{"compound": "tetragonal La2Pd3CuAl4", "space_group": "P-4m2", "system": "Ni dopant on a Cu site, 1-in-4 replacement", "method": "r2SCAN", "substitutional energy [eV]": -0.26}
{"compound": "δ-Pd2Al3", "space_group": "P-3m1", "system": "Ti substituting for Pd, 1 in 18", "method": "HSE06", "substitutional energy [eV]": 3.34}